Simulation summary

When BaCu2TiS3Se (P1) is calculated with PET-MAD-S 1.6 (machine-learned potential), the lowest optical-branch frequency at the BZ center (negative for an imaginary mode) is 54.82 1/cm.

We ran HSE06+D3(BJ) on monoclinic Pb2MgI6 (C2/m) and found that its volume per atom is 38.0 Å³ per atom.

When monoclinic WLuO4 (P2/c) (at 10 GPa) is calculated with DFT-PBEsol (remark: without LO-TO splitting), the highest-frequency Γ mode without LO–TO splitting is 863 1/cm.

We ran r²SCAN+rVV10 on CsAgMgTe2 (I-4m2) (+1.5% uniaxial strain along [100]) and found that its total energy per atom referenced to zero strain is 1.019 meV/atom and its applied uniaxial stress (σ > 0 for tension) is 0.673 GPa.

When rhombohedral ordered In0.75Ga0.25As0.75Sb0.25 (R3m) is calculated with SG4, the volume per atom is 28.2 Å³ per atom.

We ran WC on tetragonal PbCaTe2 (P4/mmm) (remark: doubtful) and found that its harmonic mean of the directional hole effective masses is 0.133 m_0.

When Sc2MnIr2Sn (P-3m1) is calculated with DFT-PBEsol, the volume per atom is 16.7 Å³ per atom.

When orthorhombic InCaI3 (Cmcm) is calculated with MACE-MPA-0 (machine-learned potential), the E_f is -1.30 eV atom⁻¹.

We ran DFT (r2SCAN) on BeAg2PbSe4 (I-4) and found that its volumetric mass density is 6.144 g cm⁻³, its mean NN distance is 2.397 Å, its lattice parameter along the a axis is 6.000 Å, its unit-cell edge length c is 11.23 Å and its mean distance between the lead site and the 4 closest atoms is 2.687 Å.

We ran DFT (r2SCAN) on orthorhombic SiGe2 (Pnnm) (remark: without LO-TO splitting) and found that its highest-frequency Γ mode without LO–TO splitting is 327 1/cm.

When monoclinic HgCd2STe2 (Cm) is calculated with DFT-PBEsol, the lowest optical-branch frequency at the BZ center (negative for an imaginary mode) is 26.99 1/cm, the isotropic average of the lattice thermal conductivity tensor at room temperature is 1.793 W m⁻¹ K⁻¹ and the Tr(κ_L)/3 at room temperature with zero isotopic mass variance is 1.803 W m⁻¹ K⁻¹.

We ran DFT (r2SCAN) on monoclinic GaSr (C2/m) and found that its maximum zone-centre phonon frequency ω_max of the modelled cell is 227.9 1/cm.

We ran DFT (r2SCAN) on Sr4ZnAu (P4/mmm) and found that its volumetric mass density is 4.440 g cm⁻³, its mean NN distance is 3.334 Å, its lattice parameter along the a axis is 5.461 Å, its unit-cell edge length c is 7.687 Å and its mean distance between the zinc site and the 8 closest atoms is 3.347 Å.

We ran DFT (LDA) on tetragonal MnRb2I4 (I4/mmm) (-0.75% (001) biaxial strain) and found that its maximum local spin moment is 4.636 μ_B.

When rhombohedral ordered Sr1.5Ca0.5NF (R-3m) is calculated with r²SCAN+D3(BJ) (remark: doubtful: it includes the strain energy of another functional's geometry), the E_f is -2.17 eV atom⁻¹.

We ran DFT (r2SCAN) on fluorite-type SnO2 (Fm-3m) and found that its total energy with respect to the Cc structure is -194.7 meV/atom.

When hexagonal CuAgCa2As2 (P-6m2) is calculated with hybrid DFT (HSE06), the E_f is -0.86 eV atom⁻¹.

When rhombohedral ordered Ge0.5Si0.5C (R3m) is calculated with DFT (r2SCAN), the elastic tensor component C33 is 513.8 GPa, the elastic tensor component C44 is 158.9 GPa, the ν_VRH is 0.163, the empirically estimated Vickers hardness is 27.26 GPa, the longitudinal wave speed c_L in a polycrystal is 9.812 km s⁻¹ and the speed of sound (shear waves, polycrystal) is 6.226 km s⁻¹.

When half-Heusler PtHfGe (F-43m) is calculated with PBEsol on HSE06 bands + spin-orbit coupling, the electron mobility averaged over all directions at room temperature is 67.52 cm²/(V s), the mean μ_e in the strained plane at room temperature is 67.52 cm²/(V s), the out-of-plane component of the electron mobility μ_n under in-plane strain (300 K) is 67.52 cm²/(V s), the μ_h (300 K, directional average) is 199.3 cm²/(V s), the ⟨μ_h⟩ in the strained plane (300 K) is 199.3 cm²/(V s) and the mobility of holes along the normal to the strained plane at room temperature is 199.3 cm²/(V s).

We ran DFT-PBEsol on GaNb2C MAX phase (+1.2% (11-20) biaxial strain) (remark: without LO-TO splitting) and found that its highest-frequency Γ mode without LO–TO splitting is 658 1/cm.

We ran MACE-MPA-0 (machine-learned potential) on tetragonal ordered Sc0.5Ga0.25Al0.25N (P4mm) (remark: without LO-TO splitting) and found that its highest-frequency Γ mode without LO–TO splitting is 686 1/cm.

We ran revTPSS on trigonal Sn2InPd9 (P-3m1) (remark: doubtful: it includes the strain energy of another functional's geometry) and found that its E_f is -0.56 eV atom⁻¹.

We ran vdW-DF-cx on trigonal AlWN2 (P3m1) and found that its volume per atom is 11.1 Å³ per atom.

When monoclinic ZrInAgSe3 (P21/m) is calculated with r²SCAN0, the computed minimum direct energy gap is 1.915 eV.